PBEsol+D3(BJ) gives a sheet of InGaSe3 (space group C2/m) (1 layer) an electron affinity of 4.9 eV.
r²SCAN+D3(BJ) gives the (010) surface of SrYAuSe3 (space group P21/m) (6.1 Å film) a surface energy of 1.0 J/m².
DFT (LDA) predicts that neutral Ni_i in Ni5Ge3 (space group P63/mcm, no. 193) (32 atoms/cell) has a density of states within about 0.4 eV of the Fermi level of 0.479 states/eV per atom.
PET-OMat-S (machine-learned potential) predicts that In8Bi3P5 (space group C2, no. 5) has a volume of 33 Å³ per atom.
SCAN+rVV10 predicts that a neutral As vacancy (site 2 of 2) in CuPbAsS3 (space group Pmn21) (24-atom cell) (remark: doubtful: the moment doesn't fit the electron count, so bands are partly filled on this k-mesh) has a calculated widest gap near the Fermi level of 0.979 eV and a calculated gap between filled and empty levels of 0.000 eV. In the lab, undoped CuPbAsS3 (orthorhombic, Pmn21) shows a band gap of 1.31 eV.
optPBE-vdW predicts that HfGa2Al3 (space group P-4m2, no. 115) has a density of states within about 0.4 eV of the Fermi level of 0.382 states/eV per atom.
HISS gives a (001) slab of Pd3AuSn (~9 Å thick, indexed on the ordered crystal's axes, outermost Sn replaced by Ag) a work function of 5.0 eV.
DFT-PBEsol gives CaMg2InO (space group P4/mmm, no. 123) (remark: doubtful: the cell and its end members may not have kept one structure) an energy of mixing from Ca3InO and Mg3InO in the Pm-3m structure of 5.682 meV/atom.
DFT-PBEsol gives the (10-11) surface of Fe2Sb3 (space group R-3c) (7.8 Å film) a surface energy of 1.3 J/m².
DFT-PBEsol gives Ni7Zn3 (space group C2/m, no. 12) a bulk modulus of 194 GPa.
HSE06+D3(BJ) predicts that TiSn2S2Se4 (space group C2/m) has a calculated band gap of 0.6 eV.
DFT-HSE06 gives the (101) surface of V2MoO6 (space group P42/mnm) (8.1 Å film) (remark: doubtful: it includes the strain energy of another functional's geometry) a surface energy of 0.5 J/m².
PET-OMat-S (machine-learned potential) gives NbRhCuIn (space group F-43m, no. 216) a volume of 16 Å³ per atom.
DFT-PBEsol predicts that V4W3 (space group I4/mmm, no. 139) has a bulk modulus of 246 GPa.
DFT-r2SCAN predicts that CdGePAs (space group I212121, no. 24) has a volume of 24 Å³ per atom.
DFT-PBEsol gives Co substituting for In in CuAu-ordered CuInS2 (space group P-4m2) (1 in 8) (remark: doubtful: it includes the strain energy of another functional's geometry) a substitution energy of 1.0 eV.
HSE12 predicts that the (010) Ba2Y2O5 surface (space group C2/m, no. 12) (slab thickness = 6.4 Å) has a calculated smallest direct gap of 3.511 eV.
WC predicts that the (010) ZnBi2F8 surface (space group C2/m, no. 12) (slab thickness = 3.7 Å) has an electron affinity of 3.4 eV.
DFT-r2SCAN predicts that P_Si in Ge2Si (space group P31m, no. 157) (sublattice concentration 1/12) has a lattice constant a of 6.834 Å, a lattice constant c of 6.467 Å, a mean distance from the doped site to its 4 nearest neighbours of 2.398 Å and a change in volume per atom of 0.068 %.
DFT-r2SCAN gives Rb3NiO2 (space group P42/mnm, no. 136) a net moment of 0.2 μB per atom.
MS1 predicts that the (10-10) Y3PtZn3Si2 surface (space group P-62m, no. 189) (slab thickness = 17.6 Å) has a density of states within about 0.2 eV of the Fermi level of 0.390 states/eV per atom.
HSEsol predicts that a (101) film of TaAl6 (about 8 Å thick ({771} on the underlying cubic axes), with Ga for the outermost Al) has a density of states within about 0.2 eV of the Fermi level of 0.415 states/eV per atom.
MS1 predicts that SrAu2Sn2 (space group P21/m) (remark: doubtful) has a density of states within about 0.2 eV of the Fermi level of 0.419 states/eV per atom.
DFT-r2SCAN gives MnAu4Ag (space group P4/mmm, no. 123) (remark: not the ground state) a net moment of 0.7 μB per atom.